Computed values

* TaV5C4 (tantalum vanadium carbide), thin (100)-oriented layer, thickness: approx. 12 Å, indexing: ordered cell, substitution: Nb for outermost V: DFT (r2SCAN) density of states N(E) averaged over approximately E_F ± 0.2 eV 0.551 states/eV per atom
* orthorhombic Zn4MgS4Se (Imm2, orthorhombic), (1 0 0) slab, d_slab = 7.7 Å: DFT (PBEsol) VBM depth below vacuum 5.9 eV
* Ag7In2Ga2Sn (Cmmm), Pt substituting for Ag (next to 8 Ag and 4 Sn), 1 in 14: PET-MAD-S 1.6 (machine-learned potential) substitutional energy -0.3 eV
* Ti4MnCu (P4/mmm), Zr substituting for Ti (13-fold site), 1 in 16: PET-OMat-S (machine-learned potential) substitutional energy 0.5 eV
* monoclinic intermetallic Sr2PdIn2 (C2/m, monoclinic), (0 0 1) slab, d_slab = 11.0 Å: DFT (LDA) (remark: doubtful) density of states N(E) averaged over approximately E_F ± 0.2 eV 0.716 states/eV per atom
* m-lanthanum orthoniobate, (1 1 0) slab, d_slab = 9.8 Å: DFT (r2SCAN) electron affinity (EA) 1.0 eV
* monoclinic B4NP2As (Cm, monoclinic), (0 1 0) slab, d_slab = 7.6 Å: DFT (PBEsol) surface energy per unit area 0.4 J/m^2
* orthorhombic BaPbCu2Te4 (barium lead copper telluride) (Imma, orthorhombic): DFT (PBEsol) volume per atom 29 Å³ per atom
* tetragonal MgZn2WN4 (magnesium zinc tungsten nitride) (I-42m, tetragonal), gold-for-magnesium substitution, substituted fraction x = 1/5: r2SCAN+rVV10 total magnetic moment per cell 1 μB, max. atomic spin moment m_s 0.306 μB
* trigonal SnHf4S7Se3 (P3m1, trigonal), neutral selenium vacancy (site 2 of 3), 45-atom host supercell: DFT (r2SCAN) (remark: doubtful: the moment doesn't fit the electron count, so bands are partly filled on this k-mesh) total magnetic moment per cell 1.695 μB, max. atomic spin moment m_s 0.253 μB
* famatinite-type Cu3AsSe4, tungsten-for-copper substitution (site 2 of 2), substituted fraction x = 1/12: AM05 density of states N(E) averaged over approximately E_F ± 0.4 eV 0.395 states/eV per atom
* tetragonal intermetallic Ba4CaZn (P4/mmm, tetragonal), (1 1 0) slab, d_slab = 8.7 Å: hybrid DFT (HSE06) calculated electronic band gap 0.0 eV
* rhombohedral intermetallic Au2CuIn2Sn (R3m, rhombohedral), neutral copper on the gold site (next to 1 Cu, 4 In and 3 Sn), 24-atom host supercell: BEEF-vdW density of states N(E) averaged over approximately E_F ± 0.4 eV 0.356 states/eV per atom
* trigonal YScCu2O4 (yttrium scandium copper oxide) (P-3m1, trigonal), chlorine-for-oxygen substitution (site 2 of 2), substituted fraction x = 1/16: hybrid DFT (HSE06) calculated largest E_g near the Fermi energy 1.442 eV, calculated energy gap between occupied and unoccupied states 1.227 eV, total magnetic moment per cell 1 μB, max. atomic spin moment m_s 0.168 μB
* rhombohedral AuSr4N2I (R-3m, rhombohedral), neutral strontium vacancy (site 2 of 2), 32-atom host supercell: hybrid DFT (HSE06) calculated energy gap between occupied and unoccupied states 0.147 eV, total magnetic moment per cell 2 μB, max. atomic spin moment m_s 0.651 μB
* trigonal intermetallic Ru9Ir7 (P3m1, trigonal), gold-for-ruthenium substitution (site 8 of 9), dopant: Au, 11.1%: rev-vdW-DF2 density of states N(E) averaged over approximately E_F ± 0.4 eV 0.929 states/eV per atom
* orthorhombic Rb2IBrF2 (Cmcm, orthorhombic): DFT (r2SCAN) electron effective mass 1.02 mₑ
* double perovskite OsYBa2O6, zirconium-for-yttrium substitution, substituted fraction x = 1/4: DFT (PBEsol) (remark: not the ground state) substitutional energy -0.3 eV
* orthorhombic Al3Ga2P4Sb (Imm2, orthorhombic), sulfur-for-phosphorus substitution (site 3 of 4), substituted fraction x = 1/12: DFT (PBEsol) substitutional energy 0.3 eV
* tetragonal intermetallic Nb2Pd9Zn (P4/mmm, tetragonal): HISS (remark: doubtful: the average over energy may be far from the value at the Fermi level itself, and can even change the other way) density of states N(E) averaged over approximately E_F ± 0.4 eV 0.339 states/eV per atom
* orthorhombic CoCs2SiO4 (Cmc21, orthorhombic), aluminum-for-silicon substitution, substituted fraction x = 1/4: r2SCAN+rVV10 total magnetic moment per cell 13 μB, max. atomic spin moment m_s 2.658 μB
* AgIn4 (I4/m), (100) surface, 3.4 Å film: DFT (r2SCAN) (remark: doubtful: it includes the strain energy of another functional's geometry) surface energy per unit area 0.5 J/m^2
* LaGe (P21/m): v2-sregTM density of states N(E) averaged over approximately E_F ± 0.4 eV 0.772 states/eV per atom
* TiV (P4/nmm), (001) surface, 6.4 Å film: hybrid DFT (HSE06) (remark: doubtful: it includes the strain energy of another functional's geometry) surface energy per unit area 1.4 J/m^2
* orthorhombic Nb2CoPtGe2 (niobium cobalt platinum germanide) (Pmc21, orthorhombic): SevenNet-l3i5 (machine-learned potential) G_VRH 62.54 GPa, VRH Young's modulus 169.3 GPa, highest Γ-point phonon frequency of the simulation cell 272.4 cm⁻¹, NbCoGe–NbPtGe mixing energy (Pnma endmembers as reference) 2.947 meV per atom, VRH Poisson's ratio 0.353, longitudinal acoustic velocity (polycrystalline average) 5.104 km/s
* orthorhombic KNa2P (potassium sodium phosphide) (Pmmn, orthorhombic), (0 1 0) slab, d_slab = 9.6 Å: PBEsol+D3(BJ)-ATM calculated electronic band gap 0.5 eV
* monoclinic Sn3Ge5Si4 (Cm, monoclinic), neutral silicon vacancy (next to 3 Ge and 1 Si), supercell size: 36 atoms, reference: pure elements: DFT (LDA) (remark: doubtful: it includes the strain energy of another functional's geometry) formation energy 1.6 eV
* YFeF6 (Fm-3m), (001) surface, 4.1 Å film: TASK max. atomic spin moment m_s 4.356 μB
* orthorhombic intermetallic MgHf5Ir6 (Immm, orthorhombic), (0 0 1) slab, d_slab = 13.0 Å: hybrid DFT (HSE06) (remark: doubtful: it includes the strain energy of another functional's geometry) surface energy per unit area 2.2 J/m^2
* ScTiGe4 (scandium titanium germanide), thin (010)-oriented layer, slab thickness of about 9 Å, surface indexed in the ordered cell: hybrid DFT (HSE06) density of states N(E) averaged over approximately E_F ± 0.2 eV 0.467 states/eV per atom
* monoclinic Sr2InNbO6 (strontium indium niobium oxide) (P21/c, monoclinic), (0 1 0) slab, d_slab = 8.6 Å: DFT (PBEsol) surface energy per unit area 1.2 J/m^2
* orthorhombic SrSnS2 (strontium tin sulfide) (Pmn21, orthorhombic), (1 1 0) slab, d_slab = 11.7 Å: hybrid DFT (HSE06) calculated min. direct gap 0.933 eV